Simulation summary

[PBEsol on HSE06 geometries] wurtzite GaN in P63mc, Mn on Ga's site next to interstitial N, charge +1, spin 2, about Cs symmetry, nucleus: Ga with 4 N at 1.94 to 1.97 Å, 3.16 Å from the atom with the most spin, mean of 2 alike (remark: a state with opposed spins is lower; not HSE06's ground state; the sign means little, as η is near 1): quadrupole coupling eQVzz/h of ⁶⁹Ga = 6.68 MHz